{"formula": "ordered Al0.25In0.75Sb0.25As0.75", "sg": "#6", "xc": "rMS-RPBEl", "E_form [eV per atom]": -0.2}
{"formula": "AuAgCu2", "sg": "#123", "xc": "HSE06", "E_form [eV per atom]": 0.0}
{"formula": "Y2AuCu3", "sg": "#99", "xc": "LDA", "remark": "doubtful: it includes the strain energy of another functional's geometry", "E_form [eV per atom]": -0.3}
{"formula": "ordered In0.2Ga0.4Al0.4Sb", "sg": "#44", "xc": "PET-OMAD-S (machine-learned potential)", "E_form [eV per atom]": -0.1}
{"formula": "Ba2RuZnN", "sg": "#123", "xc": "PBEsol", "E_form [eV per atom]": -0.3}
{"formula": "LuMg5Pd3Zn3", "sg": "#44", "xc": "vdW-DF-cx", "remark": "doubtful: it includes the strain energy of another functional's geometry", "E_form [eV per atom]": -0.4}
{"formula": "In3AlAs2Sb2", "sg": "Cmm2", "xc": "LDA", "E_form [eV per atom]": -0.2}
{"formula": "Ca2AlTaO6", "sg": "#225", "xc": "SevenNet-l3i5 (machine-learned potential)", "E_form [eV per atom]": -3.0}
{"formula": "LaZr3", "sg": "#65", "xc": "BEEF-vdW", "E_form [eV per atom]": 0.2}
{"formula": "Ru2Al", "sg": "#164", "xc": "LDA", "remark": "not the ground state; doubtful: it includes the strain energy of another functional's geometry", "E_form [eV per atom]": -0.2}
{"formula": "Sr4O3", "sg": "#215", "xc": "BEEF-vdW", "E_form [eV per atom]": -2.3}
{"formula": "Rb2Li2MgZnSe4", "sg": "C222", "xc": "AM05", "remark": "doubtful: it includes the strain energy of another functional's geometry", "E_form [eV per atom]": -1.1}
{"formula": "In4Pd4BiSb3", "sg": "#215", "xc": "HSE06", "E_form [eV per atom]": -0.5}
{"formula": "Ag3AuAl4", "sg": "I4mm", "xc": "optB88-vdW", "remark": "doubtful: it includes the strain energy of another functional's geometry", "E_form [eV per atom]": -0.1}
{"formula": "BaRa2PbF8", "sg": "#123", "xc": "r²SCAN", "E_form [eV per atom]": -3.7}
{"formula": "IrRh3", "sg": "#187", "xc": "PBEsol", "E_form [eV per atom]": 0.0}
{"formula": "W3Si2Ge4", "sg": "C2", "xc": "LDA", "remark": "doubtful: it includes the strain energy of another functional's geometry", "E_form [eV per atom]": -0.1}
{"formula": "Ta2TiVN4", "sg": "P4mm", "xc": "MACE-MPA-0 (machine-learned potential)", "E_form [eV per atom]": -1.2}
{"formula": "thortveitite-type Sc2Ge2O7", "xc": "r²SCAN", "E_form [eV per atom]": -2.8}
{"formula": "ReSn4", "sg": "#139", "xc": "PBEsol", "E_form [eV per atom]": 0.2}
{"formula": "Bi2STeI2", "sg": "#156", "xc": "PET-MAD-S 1.6+D3(BJ) (machine-learned potential)", "E_form [eV per atom]": -0.6}
{"formula": "BiOI", "sg": "#12", "xc": "LDA", "remark": "doubtful: it includes the strain energy of another functional's geometry", "E_form [eV per atom]": -1.2}
{"formula": "MgPdAu6", "sg": "#139", "xc": "HSE06", "E_form [eV per atom]": -0.3}
{"formula": "ScAlCl6", "sg": "#5", "xc": "vdW-DF-cx", "E_form [eV per atom]": -2.0}